Calculated properties

RhPd$_{2}$Te$_{6}$ [P$\bar{3}$1m, No. 162]; r2SCAN+rVV10; volume per atom: 24.3 Å³/atom
LiSbB$_{2}$O$_{6}$ [P2$_{1}$/c, No. 14]; r2SCAN; avg. Bader charge (Li): 0.92 e; avg. Bader charge (Sb): 3.18 e; avg. Bader charge (B): 2.43 e; avg. Bader charge (O): -1.49 e
Lu$_{5}$Si$_{3}$B [P6$_{3}$/mcm, No. 193]; r2SCAN; avg. Bader charge (Lu): 1.51 e; avg. Bader charge (Si): -1.94 e; avg. Bader charge (B): -1.74 e
Sc3CuN [Pm-3m]; r2SCAN; on-site magnetic moment m_Sc: 0.14 μB; on-site magnetic moment m_Cu: 0.10 μB; on-site magnetic moment m_N: -0.03 μB